{"formula": "ScRu2", "sg": "P63/mmc", "case": "(10-11) surface", "xc": "r2SCAN+rVV10", "E_surf [J m⁻²]": 2.62}
{"formula": "TiTa₃Si₂ (101) surface", "sg": "Fmm2", "xc": "DFT (r2SCAN)", "E_surf [J m⁻²]": 2.64}
{"formula": "Ta11Al4", "sg": "P42/mnm", "case": "(201) surface", "xc": "DFT (r2SCAN)", "E_surf [J m⁻²]": 2.64}
{"formula": "ZnBeTe₂ (112) surface", "sg": "P-4m2", "xc": "DFT (r2SCAN)", "E_surf [J m⁻²]": 0.35}
{"formula": "BaOsGa3", "sg": "Pm-3m", "case": "(310) surface", "xc": "DFT (PBEsol)", "remark": "perhaps lowered by a distortion", "E_surf [J m⁻²]": 1.20}
{"formula": "ZnGa3ON3", "sg": "P1", "case": "(1-20) surface", "xc": "r2SCAN+rVV10", "E_surf [J m⁻²]": 1.77}
{"formula": "Ca₂ScGaO₅ (211) surface", "sg": "Ima2", "xc": "DFT (r2SCAN)", "E_surf [J m⁻²]": 1.31}
{"formula": "BiSc₄Te₃ (10-10) surface", "sg": "P-6m2", "xc": "r2SCAN+rVV10", "E_surf [J m⁻²]": 0.87}